First-principles data

Crystal; Symmetry; System; Functional; Density of states within about 0.2 eV of the Fermi level [states/eV per atom]; Mean Fermi velocity [10⁵ m/s]; Energy relative to the unstrained cell [meV/atom]; Mean in-plane stress, positive in tension [GPa]
RuNi; R-3m; -0.75% biaxial strain in the (0001) plane; DFT-PBE; 1.359; 3.598; 2.667; -4.355